Computed values

When SnPbZnMgS₄ (P2/m) (+2.4% uniaxial strain along [010], other dimensions held) is calculated with DFT-r2SCAN, the lowest optical phonon at the zone centre (negative if imaginary) is -62.18 cm⁻¹. When ZnHg₂Cd₂Se₅ (R3m) is calculated with DFT-r2SCAN, the lowest optical phonon at the zone centre (negative if imaginary) is 17.31 cm⁻¹, the mean lattice thermal conductivity at 300 K is 0.851 W/(m K), the lattice thermal conductivity across the c axis at 300 K is 1.014 W/(m K) and the mean lattice thermal conductivity at 300 K with a single isotope of each element is 0.855 W/(m K). We ran DFT-r2SCAN on Pt₃Hf₅ (P4̄m2) (+3% uniaxial strain along [001], other dimensions held) and found that its lowest optical phonon at the zone centre (negative if imaginary) is 52.72 cm⁻¹. When ordered Sr₀.₅Ba₀.₅F₂ (R3̄m) is calculated with DFT-PBEsol, the lowest optical phonon at the zone centre (negative if imaginary) is 78.71 cm⁻¹, the mean electronic relative permittivity is 2.357, the mean lattice thermal conductivity at 300 K is 4.284 W/(m K), the lattice thermal conductivity across the c axis at 300 K is 4.322 W/(m K), the lattice thermal conductivity along the c axis at 300 K is 4.208 W/(m K) and the mean lattice thermal conductivity at 300 K with a single isotope of each element is 4.290 W/(m K).